Computed values

one-layer AlInSeTe2 sheet isostructural with α-In2Se3, atomic layers Te-Al-Se-In-Te counted from the bottom, uniform polarization switching at frozen lattice from the bottom-fourfold, top-sixfold state, s is the path length over every atom, polar form with fourfold metal below
functional: r2SCAN+rVV10
remark: not checked against measurements
energy relative to the start at s = 4.61 Å: 298.0 meV per 5-atom cell